Computed values

bixbyite indium(III) oxide, germanium-nitrogen pair (GeIn–NO), charge +1, spin 1/2, on the In site with 6 O at a mean 2.18 Å, about C1 symmetry, nucleus: In with 5 O at 2.10 to 2.26 Å and 1 N at 2.50 Å, 2.5 Å from the atom with the most spin | PBEsol on HSE06 geometries (remark: this charge is never the stable one; the isotropic part lacks core polarization) | A_iso(¹¹⁵In) -142 MHz | anisotropic ¹¹⁵In hyperfine interaction constant b (A∥ = a + 2b) 10.9 MHz
IGZO (space group P2/m), vacancy-vacancy pair (VO–VZn), Ga and Zn ordered in rows, charge +1, spin 1/2, on the O site with 2 Ga and 2 Zn at a mean 1.99 Å, about C1 symmetry, nucleus: In with 6 O at 2.13 to 2.21 Å, 2.21 Å from the atom with the most spin | DD-PBE0 on HSE06 geometries (remark: the isotropic part lacks core polarization) | A_iso(¹¹⁵In) -122 MHz | anisotropic ¹¹⁵In hyperfine interaction constant b (A∥ = a + 2b) -1.27 MHz